Computed values

## Σ43 (335)[1-10] symmetric tilt grain boundary in bcc Ta
r2SCAN results
remark: not checked against measurements
single-crystal cleavage work parallel to the boundary planes: 5.89 J m⁻²

## the Σ29 (730)[001] symmetric tilt grain boundary in bcc Nb
r2SCAN results
remark: not checked against measurements
single-crystal cleavage work parallel to the boundary planes: 4.81 J m⁻²

## the Σ29 (730)[001] symmetric tilt grain boundary in bcc Fe
r2SCAN results
remark: not checked against measurements
single-crystal cleavage work parallel to the boundary planes: 5.00 J m⁻²

## Σ3(55-7)/(-1-13)[1-10] asymmetric tilt GB in diamond cubic Si
r2SCAN results
remark: not checked against measurements
single-crystal cleavage work parallel to the boundary planes: 3.29 J m⁻²

## Σ41 (540)[001] symmetric tilt grain boundary in fcc Au
r2SCAN results
remark: not checked against measurements
single-crystal cleavage work parallel to the boundary planes: 2.22 J m⁻²

## twin boundary on (41-52) in WC-type TaN
r2SCAN results
remark: not checked against measurements
single-crystal cleavage work parallel to the boundary planes: 6.60 J m⁻²

## the (11-27)[1-100] symmetric tilt grain boundary in hcp Ti
r2SCAN results
remark: not checked against measurements
single-crystal cleavage work parallel to the boundary planes: 4.15 J m⁻²